Computed values

Within hybrid DFT (HSE06), the (010) surface of Ba2ZnAl2 (Immm) (13.7 Å film) (remark: doubtful: it includes the strain energy of another functional's geometry) is found to have a surface energy per unit area of 0.69 J/m². the orthorhombic SrCa<sub>5</sub>Zn<sub>6</sub>(010) surface (Cmmm, no. 65) (t<sub>film</sub> = 7.8 Å) was studied in hybrid DFT (HSE06) (remark: doubtful: it includes the strain energy of another functional's geometry), where its surface energy per unit area equals 0.71 J/m². monoclinic YAgW<sub>2</sub>O<sub>8</sub> (C2/m, no. 12) was studied in hybrid DFT (HSE06), where its unit-cell edge length a equals 9.929 Å, its lattice parameter b equals 10.73 Å and its c equals 7.247 Å. A (101) surface slab of Fe<sub>6</sub>Co<sub>2</sub>N (~8 Å thick, indexed on the ordered crystal's axes, outermost Co replaced by Cu) was studied in DFT (r2SCAN), where its electronic density of states near the Fermi level (within about 0.2 eV) equals 0.511 states/eV per atom, its degree of spin polarisation around E<sub>F</sub> equals -42.47 % and its highest spin magnetic moment among all atomic sites equals 2.883 Bohr magnetons. Within SevenNet-l3i5 (machine-learned potential), orthorhombic Cr<sub>3</sub>Au<sub>5</sub> (Cmmm, no. 65) (remark: not the ground state; doubtful: it relaxed to a cell whose proportions differ from the given one's by over 8%) is found to have a bulk modulus B of 128 GPa. The (110) surface of TiTaNbRu3 (P4mm) (6.5 Å film) was studied in r²SCAN+SOC (remark: doubtful), where its electronic density of states near the Fermi level (within about 0.2 eV) equals 0.770 states/eV per atom. Within optB88-vdW, neutral antisite arsenic on the silicon sublattice in tetragonal Ti<sub>2</sub>SiAs<sub>3</sub> (P-4m2, no. 115) (48-atom cell, μ<sub>i</sub> = μ<sub>i</sub>(pure element)) (remark: doubtful: it includes the strain energy of another functional's geometry) is found to have an energy of formation of 0.39 eV. A free-standing 2D crystal of monoclinic Hf<sub>3</sub>Ti<sub>2</sub>S<sub>2</sub>Se<sub>8</sub> (C2/m, no. 12) (2-layer slab) was studied in r²SCAN+D3(BJ), where its conduction band minimum below the vacuum level equals 5.44 eV. cubic TiMn<sub>2</sub>Sb (Fm-3m, no. 225) was studied in BEEF-vdW (remark: doubtful), where its electronic density of states near the Fermi level (within about 0.4 eV) equals 0.829 states/eV per atom, its degree of spin polarisation around E<sub>F</sub> equals -39.56 % and its highest spin magnetic moment among all atomic sites equals 2.953 Bohr magnetons. orthorhombic Rh<sub>4</sub>Cu<sub>3</sub>Ag<sub>2</sub> (Imm2, no. 44) was studied in DFT (r2SCAN), where its formation energy equals 0.18 eV per atom. A neutral vacancy on the fluorine sublattice (site 2 of 3) in orthorhombic Rb<sub>4</sub>KF<sub>5</sub> (Immm, no. 71) (30-atom cell, μ<sub>i</sub> = μ<sub>i</sub>(pure element)) was studied in DFT (LDA) (remark: doubtful: it includes the strain energy of another functional's geometry), where its energy of formation equals 6.64 eV. the hexagonal TaRuCo(10-10) surface (P6<sub>3</sub>/mmc, no. 194) (t<sub>film</sub> = 14.6 Å) was studied in DFT (r2SCAN), where its work function Φ equals 4.00 eV. Within DFT-PBEsol, the (10-10) surface of TaMoSi (P-62m) (11.9 Å film) is found to have an electronic density of states near the Fermi level (within about 0.2 eV) of 0.546 states/eV per atom. the tetragonal WIr<sub>5</sub>Al<sub>4</sub>(110) surface (P4/mmm, no. 123) (t<sub>film</sub> = 6.2 Å) was studied in rev-vdW-DF2, where its work function Φ equals 5.21 eV. A titanium substitutional on silicon (4-fold site) in hexagonal Pt<sub>2</sub>Si<sub>3</sub> (P6<sub>3</sub>/mmc, no. 194) (site fraction 1/18) was studied in DFT (LDA), where its electronic density of states near the Fermi level (within about 0.4 eV) equals 0.313 states/eV per atom. the hexagonal HfMoAs(10-10) surface (P-62m, no. 189) (t<sub>film</sub> = 18.3 Å) was studied in DFT (r2SCAN), where its average nearest-neighbor distance equals 2.627 Å, its extent of the slab's atomic coordinates along the surface normal equals 16.73 Å and its shortest interatomic distance equals 2.491 Å. A neutral vacancy on the indium sublattice (next to 3 N) in orthorhombic In<sub>5</sub>N<sub>2</sub>PAs<sub>2</sub> (Imm2, no. 44) (30-atom cell, μ<sub>i</sub> = μ<sub>i</sub>(pure element)) was studied in r²SCAN+D3(BJ), where its energy of formation equals 4.61 eV. A neutral vacancy on the titanium sublattice in tetragonal TaTi<sub>4</sub>C<sub>5</sub> (I4/m, no. 87) (30-atom cell, μ<sub>i</sub> = μ<sub>i</sub>(pure element)) was studied in r²SCAN+rVV10, where its energy of formation equals 8.44 eV. Neutral antisite aluminum on the titanium sublattice in tetragonal TiNbCo<sub>4</sub>Al<sub>2</sub> (P-4m2, no. 115) (32-atom cell, μ<sub>i</sub> = μ<sub>i</sub>(pure element)) was studied in r²SCAN+rVV10, where its energy of formation equals -0.16 eV. the hexagonal Au<sub>3</sub>Cu(10-10) surface (P6<sub>3</sub>/mmc, no. 194) (t<sub>film</sub> = 9.7 Å) was studied in DFT-PBEsol (remark: doubtful), where its work function Φ equals 5.20 eV. the orthorhombic CdHg<sub>2</sub>SeTe<sub>2</sub>(100) surface (Imm2, no. 44) (t<sub>film</sub> = 9.0 Å) was studied in HISS+SOC (remark: doubtful: it includes the strain energy of another functional's geometry), where its surface energy per unit area equals 0.21 J/m². A cadmium substitutional on nickel in cubic V<sub>3</sub>Ni (Pm-3n, no. 223) (site fraction 1/8) was studied in hybrid DFT (HSE06), where its electronic density of states near the Fermi level (within about 0.4 eV) equals 0.884 states/eV per atom. Within B3PW91, a bromine substitutional on sulfur (site 1 of 3) in monoclinic BaSbGaS<sub>4</sub> (P2<sub>1</sub>/m, no. 11) (site fraction 1/16) (remark: doubtful) is found to have a net spin magnetization integrated over the cell of 1 Bohr magnetons. rhombohedral Mg<sub>2</sub>Cd<sub>3</sub>SeTe<sub>4</sub> (R3m, no. 160) was studied in DFT-PBEsol (remark: without LO-TO splitting), where its ω<sub>max</sub>(Γ) equals 298 cm⁻¹.